r2SCAN gives orthorhombic SrCuAs$_2$ (strontium copper arsenide) in Cmcm an ε″ (interband, 0.5 eV) of 21, an ε″ (interband, 0.75 eV) of 9.8, an ε″ (interband, 1 eV) of 8.6, an ε″ (interband, 1.25 eV) of 5.5, an ε″ (interband, 1.5 eV) of 5.3 and an ε″ (interband, 2 eV) of 6.5.

r2SCAN gives cubic Ce$_6$Mg$_{23}$P (cerium magnesium phosphide) in Fm$\bar{3}$m an ε″ (interband, 0.5 eV) of 94, an ε″ (interband, 0.75 eV) of 74, an ε″ (interband, 1 eV) of 53, an ε″ (interband, 1.25 eV) of 38, an ε″ (interband, 1.5 eV) of 28 and an ε″ (interband, 2 eV) of 16.